[PBEsol+DMFT] calcium iron oxide (Ca2FeO3) [Immm, No. 71] (remark: not the ground state): largest lasting moment of a d shell in the paramagnet = 3.877 μB, largest instantaneous moment of a d shell = 3.894 μB
[DFT (r2SCAN)] CdSnO3 [R3c]: hole mass (harmonic mean over directions) = 2.172 m_e, energy relative to the R-3 structure = 15.87 meV/atom
[r2SCAN+D4] Ca2Zn3S4Se [I-4m2, No. 119]: hole mass (harmonic mean over directions) = 1.553 m_e
[MACE-MPA-0 (machine-learned potential)] Sr8BaLaZn2 intermetallic [I4/mmm, No. 139]: bulk modulus = 18 GPa
[r2SCAN+D3(BJ)] InGaSSe [Cm, No. 8], -0.75% isotropic strain within the (001) plane: calculated smallest direct gap = 2.021 eV
[DFT (PBEsol)] LiScAgAl intermetallic [F-43m, No. 216]: bulk modulus = 82 GPa
[HISS] vanadium iron antimonide (VFeSb) [P63/mmc, No. 194], uniaxial strain ε = -1.5% along [1-100] (remark: doubtful): spin polarisation near the Fermi level = 14.18 %, largest spin moment on one atom = 2.496 μB
[MS1] MgCdSTe [R3m], +1% biaxial strain in the (0001) plane: volume = 29.2 Å³/atom
[DFT (PBEsol)] SrCaAuBi intermetallic [F-43m, No. 216] (remark: doubtful: the gap is so narrow that the bands may be inverted): mean electron effective mass = 0.63 m_e
[DFT (PBEsol)] barium cadmium bismuth bromide (BaCdBiBr) [R-3m, No. 166]: volume = 34.6 Å³/atom
[DD-RSH-CAM] SnSe2 [I-42d], -1.5% uniaxial strain along [110]: calculated smallest direct gap = 2.694 eV; vs observed: unstrained SnSe2 (CdI2 type, P-3m1): smallest direct gap = 1.62 eV (single crystal, 300 K, forbidden direct transitions, optical absorption edge)
[hybrid DFT (HSE06)] Hg2Cd4S3Se3 [P3m1, No. 156]: lowest optical phonon at the zone centre (negative if imaginary) = 19.92 cm⁻¹
[rVV10] ordered WS1.5Te0.5 [Imm2, No. 44] (remark: doubtful: the gap is so narrow that the bands may be inverted): hole mass (harmonic mean over directions) = 1.586 m_e
[DFT (PBEsol)] rock-salt strontium oxide, +2.4% isotropic strain within the (110) plane: energy relative to the unstrained cell = 10.87 meV/atom, mean in-plane stress, positive in tension = 4.291 GPa
[hybrid DFT (HSE06)] Zn4RhNi [I4/mmm]: formation energy = -0.31 eV/atom
[DFT (r2SCAN)] molybdenum gallium carbide (Mo2GaC) [R3m, No. 160]: lowest optical phonon at the zone centre (negative if imaginary) = 116.5 cm⁻¹